According to r²SCAN, Rh$_7$Sn in Fm$\bar{3}$m has a K$_0$ of 252 GPa.
At the r²SCAN level, V7Sn in I4/mmm shows a K$_0$ of 146 GPa.
At the r2SCAN+rVV10 level, Al$_7$SbSi$_{16}$O$_{42}$(O$_2$)$_3$ in P1 shows a K$_0$ of 58 GPa.
At the r²SCAN level, Na$_4$Sc$_3$InSi$_8$O$_{24}$ in P2 shows a K$_0$ of 111 GPa.
At the r2SCAN+U level, Lu$_{24}$Cu$_7$TiO$_{48}$ in P1 shows a K$_0$ of 160 GPa.
At the PBEsol level, UMoC2 in Pnma shows a K$_0$ of 278 GPa.
At the r²SCAN level, alpha-TeO2 in P41212 shows a K$_0$ of 40 GPa. When TeO2 (P41212) is measured, the bulk modulus is 44.92 GPa (tetragonal, 293 K, adiabatic, Hill average from single-crystal constants, ultrasonic pulse).
According to r²SCAN, Nb$_8$W$_2$Mo in C2/m has a K$_0$ of 203 GPa.
At the PBEsol level, cubic Laves phase NdIr$_2$ shows a K$_0$ of 206 GPa.
At the r²SCAN level, Y$_2$AlTe in R$\bar{3}$m shows a K$_0$ of 58 GPa.
According to r²SCAN, beta-CuSCN in P6$_3$mc has a K$_0$ of 53 GPa.
According to r²SCAN, Hf$_4$SiN$_2$ in Cmcm has a K$_0$ of 201 GPa.
According to r²SCAN, Mn3Fe in Immm has a K$_0$ of 90 GPa.
At the r²SCAN level, Sr$_9$Sn$_3$N$_2$ in P$\bar{3}$m1 shows a K$_0$ of 35 GPa.
At the r2SCAN+rVV10 level, LiMg in Imma shows a K$_0$ of 27 GPa.
According to r²SCAN, Ti2ZnGe3 in Amm2 has a K$_0$ of 119 GPa.